{"formula": "rhombohedral SrCaY4S8", "sg": "R3m, rhombohedral", "case": "neutral missing yttrium atom (v_Y) (4-fold site), 28-site supercell", "xc": "DFT (r2SCAN)", "remark": "doubtful: the cells may differ in a second way, such as a distortion that only some of them made, so their differences needn't come from the stated change", "total magnetization of the cell [Bohr magnetons]": 1, "maximum spin magnetic moment on a single atom [Bohr magnetons]": 0.469}
{"formula": "monazite-type LaAsO4", "sg": "P2_1/c, monoclinic", "case": "substitutional phosphorus impurity at the arsenic site (P_As), 1-in-4 replacement", "xc": "DD-PBE0", "calculated widest DOS gap near the Fermi level E_F [eV]": 7.536, "calculated energy gap between occupied and unoccupied states [eV]": 7.536}
{"formula": "rock-salt CrN", "sg": "Fm-3m, cubic", "case": "substitutional zinc impurity at the chromium site (Zn_Cr), 1-in-16 replacement", "xc": "DFT (PBEsol)", "remark": "not the ground state", "N(E) within ~0.4 eV of E_F [states/eV per atom]": 0.968, "DOS spin polarization near E_F [%]": 50.95, "total magnetization of the cell [Bohr magnetons]": 28.67, "maximum spin magnetic moment on a single atom [Bohr magnetons]": 1.825}
{"formula": "Cu2O", "sg": "Cmcm", "case": "(100) surface, 3.7 Å film", "xc": "MACE-MPA-0 (machine-learned potential)", "γ_surf [J/m²]": 0.58}
{"formula": "tetragonal Ti3CN2", "sg": "P4/nmm, tetragonal", "case": "neutral missing titanium atom (v_Ti) (next to 6 N), 48-atom supercell, elemental reference states", "xc": "hybrid DFT (HSE06)", "remark": "doubtful: it includes the strain energy of another functional's geometry", "formation energy E_f [eV]": 3.38}
{"formula": "rhombohedral Sc3MnNi6Cu6", "sg": "R3, rhombohedral", "xc": "DFT (PBEsol)", "N(E) within ~0.4 eV of E_F [states/eV per atom]": 0.562, "DOS spin polarization near E_F [%]": -6.40, "maximum spin magnetic moment on a single atom [Bohr magnetons]": 3.285, "mixing enthalpy with respect to R32 Sc2Ni3Cu3 and R32 Mn2Ni3Cu3 [meV/atom]": -5.714}
{"formula": "monoclinic Mn2TiS4", "sg": "Cm, monoclinic", "xc": "DFT (PBEsol)", "remark": "without LO-TO splitting", "highest optical phonon frequency at Γ [cm-1]": 451}
{"formula": "monoclinic AgIn", "sg": "P2_1/m, monoclinic", "case": "(100) surface, 6.5 Å thick", "xc": "hybrid DFT (HSE06)", "WF [eV]": 3.95}